[r2SCANh] Cu24As7S32At (space group #111): magnetic moment = 0.0 μB per atom
[HSE] ScInHfO5 (space group #62): magnetic moment = 0.0 μB per atom
[r²SCAN] Co3FeNbTe4 (space group Cm): magnetic moment = 0.0 μB per atom
[HSE] SrCa5W2O12 (space group #146): magnetic moment = 0.0 μB per atom
[r²SCAN] Ba2BiV2O7(PO4) (space group #14): magnetic moment = 0.0 μB per atom
[r²SCAN] CsRbMn2Zn2As4 (space group #21): magnetic moment = 0.8 μB per atom
[r2SCAN+U] KLiNi6Sb2O12 (space group #12) (remark: the magnetic order is undecided): magnetic moment = 0.2 μB per atom
[r2SCAN+U] Mn3In3HfSbO12 (space group R3): magnetic moment = 0.0 μB per atom